Relaxed structures from a DFT study of a Ga vacancy near the interface of pseudomorphic Al0.25Ga0.75N on GaN(0001)

They can include metastable forms and reference structures, such as a clean host or a free molecule. Learned potentials proposed many of the starting structures, and made any amorphous part.

A periodic cell (Al40Ga279N320, net moment 3 μB), relaxed in HSE06:
639
Lattice="12.7344 11.0283 0 -12.7344 11.0283 0 0 0 25.7721" pbc="T T T"
N -0.002 1.828 0.72
N -4.782 4.595 0.713
N -1.602 4.599 0.72
N 4.787 4.599 0.716
N -6.37 7.351 0.668
N -3.188 7.356 0.714
N -0.014 7.362 0.675
N 3.192 7.362 0.716
N 6.368 7.354 0.669
N -11.142 10.104 0.714
N -7.962 10.102 0.714
N -4.777 10.109 0.713
N -1.6 10.113 0.714
N 1.592 10.109 0.712
N 4.776 10.112 0.713
N 7.961 10.109 0.712
N 11.139 10.104 0.713
N -9.551 12.851 0.675
N -6.37 12.868 0.713
N -3.186 12.868 0.668
N -0.002 12.869 0.712
N 3.183 12.866 0.668
N 6.367 12.87 0.712
N 9.551 12.867 0.668
N -4.775 15.624 0.713
N -1.59 15.622 0.712
N 1.589 15.621 0.712
N 4.775 15.621 0.712
N -3.184 18.382 0.712
N -0.001 18.378 0.668
N 3.182 18.38 0.713
N 1.59 4.595 0.888
Ga -3.192 3.67 1.339
Ga -0.023 3.663 1.335
Ga 3.205 3.656 1.318
Ga -4.784 6.436 1.338
Ga -1.594 6.438 1.347
Ga 4.782 6.438 1.344
Ga 1.585 6.464 1.318
Ga -6.368 9.182 1.338
Ga -0.005 9.195 1.34
Ga 6.368 9.187 1.337
Ga 9.549 9.188 1.35
Ga -11.14 11.944 1.347
Ga -7.959 11.942 1.34
Ga 11.132 11.943 1.338
Ga -4.772 11.95 1.336
Ga -1.6 11.954 1.337
Ga 1.595 11.951 1.335
Ga 4.771 11.953 1.336
Ga 7.963 11.95 1.335
Ga -3.183 14.7 1.337
Ga -0.001 14.704 1.349
Ga 3.182 14.698 1.336
Ga 6.364 14.705 1.35
Ga -4.78 17.465 1.337
Ga -1.588 17.463 1.336
Ga 1.585 17.462 1.336
Ga 4.778 17.463 1.337
Ga -0.002 20.209 1.338
Ga -9.552 9.186 1.351
Ga -3.188 9.192 1.351
Ga 3.185 9.198 1.351
Ga -6.361 14.703 1.351
N -3.188 3.673 3.295
N -0.009 3.672 3.301
N 3.19 3.669 3.291
N -4.779 6.434 3.295
N -1.594 6.436 3.3
N 1.588 6.444 3.29
N 4.777 6.435 3.298
N -9.552 9.189 3.303
N -6.368 9.187 3.295
N -3.186 9.191 3.303
N -0.003 9.192 3.296
N 3.183 9.194 3.302
N 6.366 9.189 3.294
N 9.549 9.189 3.302
N -11.142 11.946 3.3
N -7.96 11.945 3.296
N -4.775 11.948 3.293
N -1.596 11.95 3.294
N 1.592 11.949 3.293
N 4.773 11.95 3.294
N 7.959 11.948 3.293
N 11.138 11.946 3.295
N -6.366 14.704 3.302
N -3.184 14.703 3.294
N -0.001 14.704 3.302
N 3.182 14.702 3.293
N 6.365 14.704 3.302
N -4.778 17.463 3.294
N -1.591 17.462 3.294
N 1.588 17.462 3.294
N 4.776 17.462 3.294
N -0.002 20.215 3.295
Ga -0.003 1.835 3.932
Ga -4.777 4.596 3.932
Ga -1.597 4.595 3.932
Ga 1.592 4.596 3.912
Ga 4.775 4.595 3.931
Ga -6.369 7.351 3.935
Ga -3.187 7.353 3.934
Ga -0.002 7.355 3.934
Ga 3.183 7.354 3.931
Ga 6.367 7.353 3.936
Ga -11.145 10.107 3.934
Ga -7.959 10.107 3.933
Ga -4.778 10.11 3.932
Ga -1.594 10.112 3.932
Ga 1.59 10.111 3.931
Ga 4.776 10.111 3.931
Ga 7.957 10.11 3.931
Ga 11.142 10.108 3.932
Ga -9.55 12.864 3.934
Ga -6.368 12.865 3.932
Ga -3.185 12.867 3.935
Ga -0.001 12.866 3.931
Ga 3.182 12.867 3.934
Ga 6.366 12.866 3.931
Ga 9.549 12.866 3.935
Ga -4.775 15.624 3.932
Ga -1.593 15.624 3.931
Ga 1.591 15.623 3.931
Ga 4.772 15.623 3.931
Ga -3.185 18.379 3.932
Ga -0.001 18.379 3.935
Ga 3.182 18.378 3.932
N -0.002 1.837 5.888
N -4.777 4.595 5.889
N -1.594 4.596 5.888
N 1.591 4.596 5.877
N 4.774 4.596 5.887
N -6.369 7.352 5.89
N -3.186 7.353 5.889
N -0.002 7.353 5.889
N 3.183 7.353 5.887
N 6.367 7.353 5.89
N -11.144 10.108 5.889
N -7.96 10.109 5.889
N -4.778 10.11 5.888
N -1.593 10.11 5.888
N 1.59 10.11 5.888
N 4.775 10.11 5.888
N 7.958 10.11 5.888
N 11.142 10.109 5.888
N -9.552 12.865 5.889
N -6.368 12.866 5.888
N -3.185 12.867 5.89
N -0.001 12.866 5.888
N 3.182 12.866 5.889
N 6.366 12.866 5.888
N 9.549 12.866 5.89
N -4.776 15.624 5.888
N -1.593 15.623 5.888
N 1.591 15.623 5.888
N 4.773 15.623 5.888
N -3.185 18.38 5.888
N -0.001 18.38 5.89
N 3.182 18.379 5.888
Ga -3.185 3.676 6.524
Ga 0 3.677 6.519
Ga 3.181 3.678 6.519
Ga -4.777 6.433 6.525
Ga -1.594 6.433 6.524
Ga 1.591 6.431 6.519
Ga 4.774 6.433 6.523
Ga -9.552 9.189 6.525
Ga -6.369 9.19 6.525
Ga -3.185 9.191 6.525
Ga -0.001 9.191 6.524
Ga 3.182 9.191 6.524
Ga 6.366 9.191 6.524
Ga 9.549 9.19 6.524
Ga -11.144 11.947 6.524
Ga -7.96 11.947 6.524
Ga -4.777 11.947 6.524
Ga -1.593 11.948 6.524
Ga 1.59 11.947 6.524
Ga 4.774 11.947 6.524
Ga 7.957 11.947 6.524
Ga 11.141 11.947 6.524
Ga -6.368 14.704 6.524
Ga -3.185 14.705 6.524
Ga -0.001 14.704 6.524
Ga 3.182 14.705 6.524
Ga 6.366 14.704 6.524
Ga -4.776 17.461 6.525
Ga -1.593 17.461 6.524
Ga 1.591 17.461 6.524
Ga 4.773 17.461 6.525
Ga -0.002 20.218 6.525
N -3.185 3.676 8.48
N -0.001 3.677 8.479
N 3.182 3.677 8.476
N -4.777 6.433 8.48
N -1.593 6.433 8.479
N 1.591 6.433 8.476
N 4.774 6.433 8.479
N -9.552 9.19 8.482
N -6.368 9.19 8.48
N -3.185 9.191 8.482
N -0.001 9.191 8.479
N 3.182 9.191 8.481
N 6.366 9.191 8.48
N 9.549 9.19 8.482
N -11.144 11.947 8.479
N -7.96 11.947 8.479
N -4.777 11.947 8.48
N -1.593 11.947 8.48
N 1.59 11.947 8.48
N 4.774 11.947 8.479
N 7.957 11.947 8.48
N 11.141 11.947 8.48
N -6.368 14.704 8.482
N -3.185 14.705 8.48
N -0.001 14.704 8.482
N 3.182 14.705 8.48
N 6.366 14.704 8.482
N -4.776 17.461 8.48
N -1.593 17.461 8.48
N 1.591 17.461 8.48
N 4.774 17.461 8.48
N -0.001 20.218 8.48
Ga -0.001 1.837 9.115
Ga -4.776 4.596 9.117
Ga -1.594 4.596 9.115
Ga 1.592 4.596 9.114
Ga 4.772 4.596 9.115
Ga -6.369 7.352 9.114
Ga -3.185 7.351 9.116
Ga -0.001 7.352 9.112
Ga 3.182 7.351 9.115
Ga 6.366 7.352 9.114
Ga -11.145 10.11 9.116
Ga -7.959 10.11 9.117
Ga -4.778 10.11 9.117
Ga -1.592 10.11 9.116
Ga 1.589 10.11 9.116
Ga 4.775 10.11 9.116
Ga 7.957 10.11 9.117
Ga 11.142 10.11 9.117
Ga -9.552 12.867 9.112
Ga -6.368 12.865 9.116
Ga -3.185 12.866 9.114
Ga -0.001 12.865 9.117
Ga 3.182 12.866 9.114
Ga 6.366 12.865 9.117
Ga 9.549 12.866 9.114
Ga -4.776 15.624 9.116
Ga -1.594 15.624 9.117
Ga 1.592 15.624 9.117
Ga 4.773 15.624 9.117
Ga -3.185 18.379 9.117
Ga -0.001 18.38 9.114
Ga 3.182 18.379 9.117
N -0.001 1.835 11.072
N -4.774 4.596 11.073
N -1.595 4.597 11.072
N 1.593 4.597 11.072
N 4.772 4.597 11.072
N -3.185 7.35 11.073
N 3.182 7.35 11.072
N -6.369 7.352 11.068
N -0.001 7.352 11.067
N 6.366 7.352 11.068
N -11.146 10.111 11.073
N -7.958 10.111 11.073
N -4.779 10.111 11.073
N -1.591 10.111 11.073
N 1.588 10.111 11.073
N 4.777 10.111 11.073
N 7.955 10.111 11.073
N 11.144 10.111 11.073
N -9.552 12.866 11.067
N -6.368 12.864 11.073
N -3.185 12.866 11.068
N -0.001 12.864 11.073
N 3.182 12.866 11.068
N 6.366 12.864 11.073
N 9.549 12.866 11.068
N -4.774 15.625 11.073
N -1.595 15.625 11.074
N 1.593 15.625 11.074
N 4.772 15.625 11.074
N -3.185 18.378 11.073
N -0.001 18.38 11.068
N 3.182 18.377 11.074
Ga -3.185 3.674 11.71
Ga -0.001 3.676 11.698
Ga 3.182 3.674 11.71
Ga -4.779 6.434 11.711
Ga -1.591 6.434 11.71
Ga 1.589 6.435 11.71
Ga 4.776 6.434 11.71
Ga -9.552 9.19 11.7
Ga -6.368 9.188 11.711
Ga -3.185 9.191 11.7
Ga -0.001 9.188 11.71
Ga 3.182 9.19 11.699
Ga 6.366 9.188 11.711
Ga 9.55 9.19 11.7
Ga -11.142 11.949 11.71
Ga -7.962 11.948 11.71
Ga -4.775 11.949 11.711
Ga -1.595 11.949 11.711
Ga 1.593 11.949 11.711
Ga 4.772 11.949 11.711
Ga 7.96 11.948 11.711
Ga 11.139 11.948 11.71
Ga -6.368 14.704 11.699
Ga -3.185 14.702 11.711
Ga -0.001 14.704 11.7
Ga 3.182 14.702 11.712
Ga 6.366 14.704 11.7
Ga -4.778 17.463 11.711
Ga -1.591 17.462 11.712
Ga 1.589 17.462 11.712
Ga 4.776 17.462 11.712
Ga -0.001 20.216 11.711
N -0.001 3.676 13.647
N -9.552 9.19 13.648
N -3.185 9.191 13.648
N 3.183 9.191 13.647
N 9.55 9.19 13.648
N -6.368 14.704 13.647
N -0.001 14.704 13.648
N 6.366 14.704 13.648
N -3.185 3.641 13.671
N 3.183 3.642 13.67
N -4.807 6.451 13.671
N -1.563 6.451 13.671
N 1.561 6.451 13.67
N 4.805 6.451 13.671
N -6.368 9.156 13.672
N -0.001 9.156 13.671
N 6.366 9.156 13.671
N -11.114 11.965 13.671
N -7.99 11.965 13.671
N -4.746 11.965 13.672
N -1.623 11.965 13.672
N 1.621 11.965 13.672
N 4.744 11.965 13.672
N 7.988 11.965 13.672
N 11.111 11.965 13.671
N -3.185 14.67 13.672
N 3.182 14.67 13.672
N -4.806 17.479 13.671
N -1.563 17.479 13.672
N 1.561 17.479 13.672
N 4.804 17.479 13.672
N -0.001 20.183 13.671
Ga -0.001 1.84 14.287
Ga -4.778 4.594 14.288
Ga -1.592 4.594 14.287
Ga 1.589 4.595 14.286
Ga 4.776 4.594 14.287
Al -6.369 7.352 14.274
Ga -3.185 7.355 14.287
Al -0.001 7.353 14.273
Ga 3.183 7.355 14.287
Al 6.367 7.353 14.273
Ga -11.142 10.108 14.287
Ga -7.962 10.108 14.288
Ga -4.775 10.109 14.288
Ga -1.595 10.109 14.288
Ga 1.592 10.109 14.287
Ga 4.773 10.109 14.288
Ga 7.96 10.109 14.288
Ga 11.14 10.108 14.288
Al -9.552 12.866 14.273
Ga -6.368 12.868 14.287
Al -3.185 12.866 14.275
Ga -0.001 12.868 14.289
Al 3.182 12.866 14.275
Ga 6.366 12.868 14.289
Al 9.55 12.866 14.273
Ga -4.778 15.623 14.288
Ga -1.591 15.622 14.289
Ga 1.589 15.622 14.289
Ga 4.776 15.622 14.289
Ga -3.185 18.382 14.288
Al -0.001 18.38 14.275
Ga 3.182 18.382 14.288
N -0.001 1.873 16.243
N -4.807 4.578 16.244
N -1.563 4.578 16.243
N 1.561 4.578 16.243
N 4.805 4.578 16.243
N -6.369 7.352 16.17
N -3.186 7.388 16.243
N -0.001 7.353 16.168
N 3.183 7.388 16.243
N 6.367 7.353 16.168
N -11.113 10.091 16.243
N -7.991 10.092 16.244
N -4.747 10.092 16.245
N -1.624 10.092 16.244
N 1.621 10.092 16.244
N 4.745 10.092 16.244
N 7.989 10.092 16.245
N 11.111 10.091 16.244
N -9.551 12.866 16.168
N -6.368 12.901 16.244
N -3.185 12.866 16.17
N -0.001 12.901 16.245
N 3.183 12.866 16.17
N 6.366 12.901 16.245
N 9.55 12.866 16.168
N -4.806 15.606 16.244
N -1.563 15.606 16.245
N 1.56 15.606 16.245
N 4.805 15.606 16.245
N -3.184 18.416 16.245
N -0.001 18.38 16.17
N 3.182 18.415 16.245
Ga -3.185 3.668 16.846
Al -0.001 3.676 16.841
Ga 3.183 3.668 16.845
Ga -4.784 6.438 16.848
Ga -1.587 6.438 16.844
Ga 1.584 6.438 16.845
Ga 4.783 6.438 16.845
Al -9.552 9.19 16.844
Ga -6.369 9.182 16.848
Al -3.185 9.191 16.844
Ga -0.001 9.183 16.847
Al 3.183 9.191 16.843
Ga 6.367 9.182 16.848
Al 9.55 9.19 16.844
Ga -11.136 11.95 16.844
Ga -7.967 11.951 16.847
Ga -4.77 11.952 16.848
Ga -1.6 11.952 16.849
Ga 1.598 11.951 16.849
Ga 4.767 11.952 16.849
Ga 7.966 11.952 16.849
Ga 11.134 11.951 16.846
Al -6.368 14.704 16.843
Ga -3.185 14.696 16.848
Al -0.001 14.704 16.845
Ga 3.183 14.696 16.849
Al 6.366 14.704 16.844
Ga -4.783 17.466 16.848
Ga -1.586 17.465 16.848
Ga 1.583 17.465 16.848
Ga 4.781 17.465 16.848
Ga -0.001 20.21 16.848
N -0.001 3.677 18.734
N -9.552 9.19 18.736
N -3.186 9.191 18.736
N 3.183 9.192 18.735
N 9.55 9.191 18.737
N -6.367 14.704 18.735
N -0.001 14.704 18.737
N 6.366 14.705 18.737
N -3.185 3.639 18.803
N 3.184 3.639 18.802
N -4.809 6.452 18.805
N -1.562 6.454 18.8
N 1.558 6.453 18.802
N 4.809 6.454 18.8
N -6.369 9.153 18.805
N -0.002 9.155 18.803
N 6.367 9.154 18.805
N -11.111 11.964 18.8
N -7.992 11.965 18.803
N -4.745 11.967 18.806
N -1.626 11.966 18.806
N 1.623 11.966 18.806
N 4.742 11.967 18.806
N 7.992 11.967 18.806
N 11.109 11.966 18.803
N -3.185 14.667 18.805
N 3.183 14.666 18.806
N -4.808 17.48 18.805
N -1.56 17.48 18.805
N 1.558 17.48 18.805
N 4.807 17.48 18.805
N -0.001 20.181 18.805
Ga 0 1.843 19.402
Ga -4.783 4.591 19.41
Ga -1.588 4.594 19.402
Ga 1.586 4.593 19.399
Ga 4.783 4.593 19.404
Al -6.369 7.352 19.408
Ga -3.186 7.361 19.409
Al -0.003 7.354 19.403
Ga 3.185 7.362 19.404
Al 6.367 7.353 19.407
Ga -11.137 10.104 19.409
Ga -7.967 10.105 19.409
Ga -4.771 10.106 19.41
Ga -1.6 10.106 19.41
Ga 1.597 10.105 19.41
Ga 4.768 10.106 19.41
Ga 7.966 10.106 19.41
Ga 11.135 10.106 19.41
Al -9.552 12.864 19.403
Ga -6.37 12.875 19.41
Al -3.186 12.867 19.409
Ga -0.001 12.874 19.41
Al 3.183 12.866 19.409
Ga 6.367 12.874 19.41
Al 9.551 12.867 19.409
Ga -4.783 15.62 19.409
Ga -1.586 15.619 19.409
Ga 1.584 15.619 19.41
Ga 4.781 15.619 19.41
Ga -3.184 18.388 19.409
Al -0.001 18.38 19.408
Ga 3.182 18.388 19.409
N -6.369 7.352 21.298
N -0.005 7.352 21.29
N 6.369 7.354 21.297
N -9.555 12.864 21.29
N -3.187 12.867 21.299
N 3.182 12.865 21.299
N 9.554 12.869 21.3
N -0.001 18.379 21.298
N 0.004 1.873 21.357
N -4.807 4.577 21.368
N -1.561 4.582 21.357
N 1.562 4.579 21.365
N 4.808 4.581 21.359
N -3.187 7.391 21.367
N 3.187 7.389 21.359
N -11.111 10.088 21.367
N -7.994 10.09 21.367
N -4.746 10.092 21.368
N -1.627 10.091 21.368
N 1.622 10.088 21.369
N 4.743 10.091 21.368
N 7.992 10.092 21.368
N 11.111 10.092 21.368
N -6.372 12.905 21.369
N -0.001 12.903 21.368
N 6.368 12.904 21.368
N -4.809 15.605 21.367
N -1.561 15.604 21.368
N 1.558 15.604 21.368
N 4.807 15.604 21.368
N -3.183 18.418 21.367
N 3.182 18.416 21.367
Al 0.006 3.68 21.949
Ga -3.18 3.671 21.973
Ga 3.175 3.673 21.958
Ga -4.785 6.438 21.97
Ga -1.586 6.439 21.969
Ga 1.584 6.429 21.957
Ga 4.783 6.439 21.966
Al -9.552 9.188 21.972
Ga -6.37 9.181 21.97
Al -3.187 9.192 21.972
Ga -0.003 9.178 21.972
Al 3.183 9.187 21.973
Ga 6.368 9.184 21.971
Al 9.551 9.191 21.972
Ga 1.598 11.95 21.972
Ga -11.135 11.95 21.969
Ga -7.972 11.952 21.972
Ga -4.772 11.953 21.972
Ga -1.602 11.952 21.971
Ga 4.768 11.952 21.971
Ga 7.969 11.954 21.972
Ga 11.14 11.954 21.974
Al -6.372 14.707 21.973
Ga -3.185 14.696 21.971
Al -0.001 14.703 21.972
Ga 3.183 14.695 21.971
Al 6.367 14.704 21.972
Ga -4.783 17.466 21.97
Ga -1.585 17.465 21.971
Ga 1.583 17.464 21.971
Ga 4.781 17.465 21.971
Ga -0.001 20.209 21.971
N -0.157 3.586 23.814
N 3.358 3.531 23.87
N -3.192 3.642 23.931
N -4.815 6.453 23.928
N -1.572 6.461 23.929
N 4.82 6.46 23.926
N 1.553 6.661 23.869
N -6.367 9.146 23.928
N -9.552 9.184 23.866
N -3.19 9.194 23.866
N -0.014 9.165 23.93
N 3.191 9.2 23.867
N 6.37 9.155 23.929
N 9.55 9.188 23.866
N -11.11 11.951 23.929
N -7.99 11.95 23.93
N -4.745 11.969 23.929
N -1.63 11.973 23.928
N 1.625 11.967 23.929
N 4.743 11.971 23.928
N 7.996 11.97 23.929
N 11.108 11.958 23.931
N -6.358 14.708 23.867
N -3.182 14.666 23.928
N 0 14.703 23.866
N 3.182 14.664 23.928
N 6.364 14.705 23.866
N -4.807 17.483 23.928
N -1.558 17.479 23.928
N 1.556 17.478 23.928
N 4.807 17.479 23.928
N -0.002 20.173 23.928
Ga 0.014 1.824 24.549
Ga -4.786 4.594 24.531
Ga -1.597 4.616 24.549
Ga 4.795 4.616 24.544
Al -6.371 7.349 24.54
Ga -3.197 7.363 24.532
Ga 3.211 7.362 24.545
Al 6.375 7.358 24.541
Ga -11.141 10.094 24.532
Ga -7.962 10.094 24.532
Ga -4.777 10.109 24.531
Ga -1.607 10.117 24.532
Ga 1.594 10.105 24.53
Ga 4.776 10.114 24.531
Ga 7.966 10.11 24.53
Ga 11.137 10.101 24.531
Ga -6.373 12.873 24.53
Al -3.188 12.869 24.54
Ga -0.001 12.871 24.53
Al 3.183 12.866 24.539
Ga 6.369 12.873 24.53
Al 9.555 12.869 24.539
Ga -4.774 15.623 24.531
Ga -1.587 15.62 24.53
Ga 1.586 15.619 24.53
Ga 4.777 15.619 24.53
Ga -3.182 18.385 24.531
Al -0.001 18.376 24.54
Ga 3.181 18.38 24.531
Al -0.041 7.369 24.559
Al -9.558 12.826 24.558
